Simulation summary

With r2SCAN, we obtain for a hydrogen dopant on an oxygen site (site 3 of 4) in CaAl$_2$O$_4$ (monocalcium aluminate) [P2$_1$/m] (H doping level: 6.25%) a net spin moment of the cell of 1 μB and a largest spin moment on one atom of 0.095 μB.
Calculations on a copper dopant on a zinc site in ZnCrPO$_5$ [P-1] (substituted fraction x = 1/4) with r2SCAN+rVV10 yield a net spin moment of the cell of 1 μB and a largest spin moment on one atom of 2.474 μB.
With PBEsol, we obtain for a cobalt dopant on a copper site in Ni$_2$CuIn$_2$ [P-3m1] (substituted fraction x = 1/6) (remark: doubtful) a net spin moment of the cell of 2.519 μB.
With PBEsol, we obtain for a niobium dopant on a cobalt site in CsCl-type cobalt monosilicide (Nb doping level: 6.25%) (remark: doubtful) a net spin moment of the cell of 7.509 μB and a largest spin moment on one atom of 0.718 μB.
With LDA, we obtain for a silver dopant on a nickel site in Ni3Sn-type Ni$_3$In (Ag doping level: 8.33%) (remark: doubtful) a net spin moment of the cell of 0.004 μB.
Calculations on a barium dopant on a cesium site in CsCaAt$_3$ [P6$_3$/mmc] (substituted fraction x = 1/6) with HISS (remark: doubtful) yield a net spin moment of the cell of 1 μB.
With PBEsol, we obtain for Ra substituting for Rb (5-fold site) in RbSO2H [C2/m] (1 in 8) a net spin moment of the cell of 1 μB and a largest spin moment on one atom of 0.270 μB.
Calculations on a nitrogen dopant on an oxygen site in Cs$_4$RhO$_4$ [I4/m] (substituted fraction x = 1/16) with PBEsol (remark: not the ground state) yield a net spin moment of the cell of 9 μB and a largest spin moment on one atom of 1.362 μB.